First-principles data

crystal & symmetry & system & method & remark & result \\
\hline
NaGaSe2 & I4/mcm & on the lattice of NaGaTe2 & PET-OMat-S (machine-learned potential) & without LO-TO splitting & maximum zone-center phonon frequency (no LO-TO splitting) 237 cm⁻¹ \\
HfFeSe & F-43m & -1.2% uniaxial strain along [111] & DFT (PBEsol) & - & a 5.730 angstrom; crystallographic density D$_x$ 11.06 g cm⁻³; nearest-neighbor distance averaged over all atoms 2.458 angstrom; shortest Se–X distance (X in the first shell) 2.454 angstrom; maximum first-shell Se–neighbour separation r$_{max}$ 2.490 angstrom; mean transverse strain ε$_{trans}$ 0.386 % \\
Na$_3$SbS$_4$ & No. 217 & - & revTPSS & doubtful: it includes the strain energy of another functional's geometry & ΔH$_f$ -0.84 eV/atom \\
BeHg2Zn & P21 & - & DFT (r2SCAN) & - & calculated E$_g$ 0.00 eV \\